DFT results

When BaMg$_2$Bi$_2$ (space group P$\bar{3}$m1) is calculated with r²SCAN+rVV10, the net spin moment is 0.0 μ_B/atom.
We ran r²SCAN on Li5Mn3As4 (space group P-43m) and found that its net spin moment is 0.0 μ_B/atom.
We ran rev-vdW-DF2 on LuSnSe (space group P4/nmm) and found that its net spin moment is 0.0 μ_B/atom.
We ran r²SCAN+U on RbTlVO3 (space group P21/m) (remark: the magnetic order is undecided) and found that its net spin moment is 0.2 μ_B/atom.
We ran r²SCAN on Lu2Sc6MgIr9 (space group R-3) and found that its net spin moment is 0.0 μ_B/atom.
We ran r²SCAN on NaThAgAs$_2$ (space group P3m1) and found that its net spin moment is 0.0 μ_B/atom.
When ZnBe2N2 (space group P-3m1) is calculated with HSE, the net spin moment is 0.0 μ_B/atom.
We ran r²SCAN+rVV10 on AcTe$_3$ (space group Cmcm) and found that its net spin moment is 0.0 μ_B/atom.
When Li$_2$BeF$_4$ (space group Cmcm) is calculated with r²SCAN, the net spin moment is 0.0 μ_B/atom.
When ScOI (space group Pmmn) is calculated with r²SCAN+rVV10, the net spin moment is 0.0 μ_B/atom.
We ran r²SCAN on In$_3$O$_3$N (space group R3m) and found that its net spin moment is 0.0 μ_B/atom.
We ran r²SCAN on NiCuBe$_6$ (space group Fm$\bar{3}$m) and found that its net spin moment is 0.0 μ_B/atom.
We ran HSE on Bi$_2$O$_3$ (space group Cmc2$_1$) and found that its net spin moment is 0.0 μ_B/atom.
When Ge$_2$Po$_2$Te$_3$ (space group R$\bar{3}$m) is calculated with r²SCAN+D4, the net spin moment is 0.0 μ_B/atom.
When Y$_3$SiSe$_2$ (space group Immm) is calculated with r²SCAN+rVV10, the net spin moment is 0.0 μ_B/atom.
We ran GGA-PBEsol on La$_2$MgSiO$_6$ (space group R$\bar{3}$) and found that its net spin moment is 0.0 μ_B/atom.